DFT results

- TlPb2BiSe4 (space group P4/mmm), (100) surface: r2SCAN+rVV10 specific surface energy 0.3 J m-2
- orthorhombic MgTa₂O₄ (space group #58): HSE06 theoretical band-gap energy 2.4 eV
- Y4Mn3Co3Al2 (space group C2/m): r²SCAN shear modulus 38 GPa, Young modulus 98 GPa
- ScGaTiO5 (space group P21/c), no spin: r2SCAN+U density ρ 4.28 g/cm³
- orthorhombic YNbCo (space group #57): r²SCAN density ρ 6.79 g/cm³, energy above the convex hull of competing phases 173 meV/atom, cohesive energy of the solid 5.01 eV per atom, D(EF) 0.73 per eV per atom
- trigonal Na₆CaTi₇Te₁₄ (space group #147): r²SCAN density ρ 5.03 g/cm³, cohesive energy of the solid 3.64 eV per atom
- cubic NaZn₂ (space group #227): r²SCAN atomic volume 18 A^3/atom
- NbWMn4 (space group F-43m): r²SCAN B0 116 GPa
- tetragonal FeRuPd₂Al₄ (space group #123), double counting: fixed, bands: pbesol, kelvin: 600: PBEsol+DMFT at 600 K with a fixed double counting magnetic-ion character at the poorer band edge in DMFT, set to 0 if gapless or if a wide band determines the gap 0.00 %
- Na4Mn2Sc3RhS10 (space group P3m1): r²SCAN B0 60 GPa
- tetragonal LiFeAs (space group #129), (001) surface: PBEsol specific surface energy 0.4 J m-2
- monoclinic AcTaO₄ (space group #15): HSE06 theoretical smallest direct gap 6.09 eV
- trigonal Cu₂TiTe₂ (space group #164): HSE06+D3 theoretical band-gap energy 1.4 eV
- LaScC2 (space group C2/m): r2SCAN+rVV10 density ρ 5.03 g/cm³, energy above the convex hull of competing phases 86 meV/atom, cohesive energy of the solid 6.35 eV per atom, D(EF) 0.18 per eV per atom
- VCr2Cu (space group Cmme): r²SCAN density ρ 7.16 g/cm³, energy above the convex hull of competing phases 36 meV/atom, cohesive energy of the solid 3.85 eV per atom, D(EF) 0.44 per eV per atom
- rhombohedral Mg₃Cd₂O₅ (space group #166): r²SCAN magnetization M 0.0 Bohr magnetons per atom